First-principles data

Crystal	Symmetry	Method	Result
Au₃Mg₂Sc₂	R-3m	DFT-r2SCAN	spectral width of the indefinite-permittivity range 0.00 eV; interband ε2 averaged over 800–2500 nm 43
Cs3As2S4	C2/c	r²SCAN+rVV10	electric field gradient Vzz at As -12.9 ×10²¹ V/m²; EFG asymmetry (As) 0.10; absolute value of eQV_zz/h at the arsenic nucleus 97.3 MHz; As NQR frequency ν_NQR (highest line) 48.8 MHz
GaPt₇Ca₂Si₃	I-4m2	DFT-r2SCAN	avg. Bader vol. (Ca) 12.3 Å^3; avg. Bader vol. (Pt) 22.1 Å^3; avg. Bader vol. (Ga) 11.3 Å^3; avg. Bader vol. (Si) 10.7 Å^3
molybdenum(IV) fluoride	Fmmm	r²SCAN+U+rVV10	in-plane conduction-band effective mass 6.0 m_0; m*_DOS (electrons) 5.6 m_0; conduction-band effective DOS at 300 K 3.4e+20 cm⁻³; energy of the next same-spin conduction band above the lowest conduction band 1.17 eV; hole effective mass 11 m_0; mh* (∥ layers) 20 m_0
Na₃ScB₂O₆	P2₁/c	DFT-r2SCAN	bulk modulus B 81 GPa
Ba(BrO3)2·H2O	C2/c	DFT-r2SCAN	elastic tensor component C11 57.1 GPa; elastic tensor component C12 24.0 GPa; elastic tensor component C13 22.1 GPa; elastic tensor component C22 42.1 GPa; elastic tensor component C23 25.7 GPa; elastic tensor component C33 83.0 GPa
PdFe₂Nb	P4/mmm	DFT-r2SCAN	niobium site moment -0.94 Bohr magnetons; iron site moment 2.28 Bohr magnetons; palladium site moment -0.10 Bohr magnetons
Cu₂TlRb₂Cl₆	P-1	r²SCAN+U+rVV10	nearest-neighbour Cu–Cl distance 2.25 Å; nearest-neighbour Tl–Cl distance 2.73 Å; nearest-neighbour Rb–Cl distance 3.21 Å
Ga₇ZnAg₃	C2/m	DFT-r2SCAN	volume-normalised absorption cross-section of a small spherical particle in water over 400–700 nm 8.2 μm²/μm³; volume-normalised absorption cross-section of a small spherical particle in water over 700–1350 nm 2.2 μm²/μm³
C₁₅H₁₈O₃S₂	Cc	r²SCAN+rVV10	nearest-neighbour C–H distance 1.08 Å; nearest-neighbour C–O distance 1.21 Å; smallest carbon–carbon separation d_min 1.33 Å; nearest-neighbour O–S distance 1.45 Å; nearest-neighbour C–S distance 1.71 Å
MnLiF₄	P2₁/c	r²SCAN+U	NV (300 K) 8e+19 cm⁻³; separation of the two highest valence bands in the VBM spin channel 0.88 eV; energy separation between the spin-up and spin-down valence-band maxima 2.08 eV
TbIrIn	P-62m	DFT-r2SCAN	bulk modulus B 120 GPa